Simulation summary

Al2O3/4H-SiC(0001), O atom (bonded to 4 Al at 1.81 to 2.13 Å; 2.3 Å from the defect's centre; 5.0 Å into the amorphous Al2O3 from the interface at the Si face (0001) of 4H-SiC) at an O vacancy (charge 0; 5.3 Å into the amorphous Al2O3 from the interface at the C face (000-1) of 4H-SiC) in a stack; PBEsol ΔSCF on HSE06 geometries (remark: atoms' shifts narrowly missed their lab check; one small model of the interface); screening contribution to the O 1s binding-energy shift with respect to the average inside the a-Al2O3 without the defect: -0.23 eV